Computed values

At the DD-PBE0 on HSE06 geometries level, the Co-Ge pair (Co_i–Ge_Si) in Si-I (charge +1, spin 1, about C2v symmetry, nucleus: Si with 4 Si at 2.36 to 2.39 Å and 1 Co at 2.73 Å, 2.73 Å from the atom with the most spin) (remark: the isotropic part lacks core polarization) shows an isotropic ²⁹Si hyperfine coupling a of -7.49 MHz and an axial ²⁹Si hyperfine coupling b (A∥ = a + 2b) of 0.93 MHz.
According to r2SCAN on HSE06 geometries, a Fe-on-Si substitution (FeSi) in 4H-SiC (4H polytype, charge 0, spin 2, on the hexagonal site of Si, about Cs symmetry, nucleus: Si with 4 C at 1.86 to 1.89 Å, 3.09 Å from the atom with the most spin, the higher in isotropic coupling's size of 2 such) (remark: the isotropic part lacks core polarization) has an isotropic ²⁹Si hyperfine coupling a of -6.84 MHz and an axial ²⁹Si hyperfine coupling b (A∥ = a + 2b) of -0.83 MHz.